Computed values

[r²SCAN shifted to the HSE06 gap] Tm5(BO3)2F9 in C2/c (remark: 4f levels left out): direct absorption onset at α = 1 μm⁻¹ = 8.61 eV, calculated E_onset − E_g = 0.46 eV, direct absorption onset at α = 10 μm⁻¹ = 8.88 eV, linear absorption coefficient (direct transitions, 589 nm) = 0.00 per μm, photovoltaic efficiency limit of a 0.5 μm film from direct optical transitions = 0.0 %
[DFT-r2SCAN] Mg2ZrPd9 in P4/mmm: ⟨V_Bader⟩(Mg) = 5.5 Å3, ⟨V_Bader⟩(Zr) = 12.2 Å3, ⟨V_Bader⟩(Pd) = 18.1 Å3
[r²SCAN+rVV10] Y2PTe in R-3m: heat of formation = -1.82 eV/atom
[DFT-HSE06] TlBiCu2Cl6 in R-3: calculated direct gap E_g^dir = 3.42 eV, bandgap calculated with spin–orbit coupling (SOC) = 2.34 eV, calculated lowest direct energy gap with spin–orbit effects = 2.45 eV
[DFT-r2SCAN] NiRhIr4 in P4/mmm: optical absorption per unit volume of a small spherical particle in water between 400 and 700 nm = 7.5 μm²/μm³, optical absorption per unit volume of a small spherical particle in water between 700 and 1350 nm = 1.8 μm²/μm³
[r²SCAN+U] vanadyl sulfate in P-1: magnetic moment = 0.14 μB per atom
[DFT-r2SCAN] Pt5Cu6Ag in Cmmm: ε_1 at 633 nm = -8.5, ε″(633 nm) = 17
[DFT-r2SCAN] ilmenite-type NaMgCl3: average Na Bader charge = 0.89 e, average Mg Bader charge = 1.74 e, average Cl Bader charge = -0.88 e
[DFT-r2SCAN] Zr2PtSi2 in C2/m: interband part of Im ε(ω) at a photon energy of 3 eV = 14, interband part of Im ε(ω) at a photon energy of 5 eV = 10
[DFT-r2SCAN] Mn3Co2 in R-3m: ε_1 at 633 nm = 5.1, ε″(633 nm) = 27
[r²SCAN+rVV10] K3CeP2S8 in P21/c: μ_Ce = 0.98 Bohr magnetons
[r²SCAN+SOC] thallium antimony telluride in R-3m: valence-band spin splitting Δ_v = 0.00 meV, linear spin-splitting coefficient for holes = 0.00 eV Å, spin splitting Δ_CB = 0.00 meV, CB spin-splitting coefficient α = 0.00 eV Å
[DFT-r2SCAN] LaZr9O20 in P1: distance to the convex hull = 80 meV per atom, cohesive energy = 7.34 eV/atom, volumetric mass density = 5.97 g/cc
[DFT-r2SCAN] CaGa8 in I4/mmm: ⟨V_Bader⟩(Ca) = 13.9 Å3, ⟨V_Bader⟩(Ga) = 19.8 Å3
[DFT-r2SCAN] A15 W3Si: ⟨V_Bader⟩(W) = 15.2 Å3, ⟨V_Bader⟩(Si) = 13.8 Å3
[DFT-r2SCAN] KCO2N6 in P-1: principal EFG component V_zz at the K site = -1.55 ×10²¹ V/m², K quadrupolar asymmetry parameter η_Q = 0.49, K NQCC (absolute value) = 2.27 MHz, position of the highest-frequency peak in the potassium NQR spectrum = 1.18 MHz, principal EFG component V_zz at the C site = -1.51 ×10²¹ V/m², C quadrupolar asymmetry parameter η_Q = 0.45
[DFT-r2SCAN] Ta5Nb4Fe in P4/mmm (remark: metallic, and in good metals electrons carry most of the heat): Pugh's ratio B/G = 3.74, longitudinal speed of sound = 4.46 km s⁻¹, v_t = 1.98 km s⁻¹, mean acoustic wave velocity = 2.23 km s⁻¹, θ_D = 257 K, theoretical minimum κ_L = 0.70 W/(m·K)
[DFT-r2SCAN] Ti2V2Al3 in Cmmm: V NQCC (absolute value) = 1.21 MHz, position of the highest-frequency peak in the vanadium NQR spectrum = 0.255 MHz
[r²SCAN+rVV10] Nb2RhS6 in C2/m: unscreened Drude plasma energy = 2.38 eV, lowest of the three principal unscreened plasma energies = 0.37 eV, lowest plasmon frequency = 8.34 eV, α_s (opaque sample) = 64 %, visible transmittance T_vis at a film thickness of 10 nm = 41 %, width of the hyperbolic region = 0.22 eV
[DFT-r2SCAN] Ba3Lu4O9 in R3: hole effective mass in the ab plane = 5.3 m₀, hole effective mass along c = 1.6 m₀
[DFT-r2SCAN] Pd5Cu2Au5 in C2/m: heat of formation = -0.10 eV/atom
[DFT-r2SCAN] ZrRhIr in P63/mmc: reflectivity (450 nm) = 57 %, reflectivity (550 nm) = 52 %, reflectivity (633 nm) = 52 %, reflectivity (650 nm) = 52 %
[DFT-r2SCAN] Sr6In2P in P21/c: Sr–P nearest-neighbor distance = 2.91 Å, Sr–In nearest-neighbor distance = 3.58 Å
[r²SCAN+rVV10] GaPaI6 in C2/m: calculated energy band gap = 0.99 eV
[DFT-r2SCAN] Fe3Ni in I4/mmm: ⟨V_Bader⟩(Fe) = 11.4 Å3, ⟨V_Bader⟩(Ni) = 12.4 Å3
[DFT-r2SCAN] Sr3GaSn3 in C2/m: atomic volume = 31.6 Å3/atom
[r²SCAN+rVV10] BaIn2Se4 in Fddd: band center ε_4p − E_VBM of occupied Se states = -1.54 eV
[DFT-r2SCAN] Mo2Ni3Ge in P63/mmc: average Mo Bader charge = 0.58 e, average Ni Bader charge = -0.33 e, average Ge Bader charge = -0.15 e
[r²SCAN+SOC] potassium orthosilicate in P21/c: valence-band spin splitting Δ_v = 0.00 meV, linear spin-splitting coefficient for holes = 0.00 eV Å, spin splitting Δ_CB = 0.00 meV, CB spin-splitting coefficient α = 0.00 eV Å
[DFT-r2SCAN] Fe2CuAl2 in R-3m: Drude plasma energy ħΩ_p = 3.29 eV, Fermi velocity v_F (rms) = 3.80 ×10⁵ m/s, figure of merit ρ_0λ = 19.2 ×10⁻¹⁶ Ω m², min. plasma freq. = 1.97 eV, maximum Drude plasma frequency = 3.78 eV, product of bulk resistivity and mean free path (ρ_0λ) along the optimal axis = 15.1 ×10⁻¹⁶ Ω m²
[r²SCAN+rVV10 shifted to the HSE06 gap] GdI2Br in C2/m: direct absorption onset at α = 1 μm⁻¹ = 3.87 eV, calculated E_onset − E_g = 0.23 eV, direct absorption onset at α = 10 μm⁻¹ = 4.71 eV, linear absorption coefficient (direct transitions, 589 nm) = 0.00 per μm, photovoltaic efficiency limit of a 0.5 μm film from direct optical transitions = 0.2 %
[DFT-r2SCAN] RbScF4 in Cmcm: n-type DOS effective mass = 7.0 m₀, effective density of states at the conduction band edge at 300 K = 4.6e+20 cm⁻³, energy difference between the first and second conduction bands = 0.00 eV, effective mass of a hole (m*_h) = 5.2 m₀, density of states effective mass of holes = 5.7 m₀, VB effective density of states at 300 K = 3.4e+20 cm⁻³